Crystal; Space group; Method; Pressure coefficient dω/dp of the highest optical phonon [cm-1/GPa]; Gruneisen parameter of the highest phonon mode; Lowest mode Grüneisen constant from 50 cm-1 upwards; B [GPa]
Mo2Cu3O10; #14; r2SCAN; 0.0; 0.00; -2.7; 32